First-principles data

La₅Zn₂Sn (I4/mcm) by TM -> near-Fermi-level density of states (DOS, window half-width ≈ 0.4 eV) 1.227 states/eV per atom
Cs₂Rb₂HgBi₂ (R3̄m), Sn at the Bi position (Sn(Bi)), substitution level 1/8 by hybrid DFT (HSE06) (remark: doubtful) -> calculated largest energy gap near the Fermi level 0.538 eV, calculated occupied-unoccupied gap 0.538 eV
TaNi₂Al₅(100) (I4/mmm), film thickness 5.9 Å by hybrid DFT (HSE06) -> workfunction 4.48 eV
Ba₂In₂Bi₂P(010) (C2/m), film thickness 10.8 Å by DFT-PBEsol -> workfunction 3.54 eV
Fe₂Co₃, film, in (0001) orientation,, approximately 10 Å thick, {111} in cubic notation by DFT (r2SCAN) (remark: not the ground state) -> magnetic moment per atom 2.17 μB per atom
AlGa₅N₅P (P1) by DFT (r2SCAN) -> photon energy at which the absorption coefficient reaches 10 μm⁻¹ 3.829 eV, R(589 nm) 20.48 %, index of refraction n for 589 nm light 2.645, extinction coefficient at 589 nm 0.131, index of refraction n for 193 nm light 2.736, extinction coefficient at 193 nm 1.530
SnGeSSe₃ (Cm), two-dimensional (2D) nanosheet, layer count 2 by PET-MAD-S 1.6+D3(BJ) (machine-learned potential) -> cleavage energy E_cl 0.33 J/m^2
Na₅GaGe₂ (P2₁/m), neutral antisite Ga on the Na sublattice (Ga(Na)) (12-fold site), calculated in a cell of 32 atoms by hybrid DFT (HSE06) -> calculated occupied-unoccupied gap 0.133 eV
In4Al2N3P3 (Cm), Se substituting for P (next to 2 Al and 2 In), 1 in 9 by r²SCAN+SOC (remark: doubtful: it includes the strain energy of another functional's geometry) -> substitutional energy -0.73 eV
KHg₂AlS₄ (I222) by hybrid DFT (HSE06) -> calculated smallest direct gap 3.023 eV, harmonic mean of the directional hole effective masses 1.473 m₀
Ta4TiRu7 (P3m1) by DFT-PBEsol -> heat of formation -0.14 eV atom⁻¹
CaLa2Cu4Si4 (Immm), neutral Si vacancy (3-fold site), 33-atom cell by DFT-PBEsol -> near-Fermi-level density of states (DOS, window half-width ≈ 0.4 eV) 0.483 states/eV per atom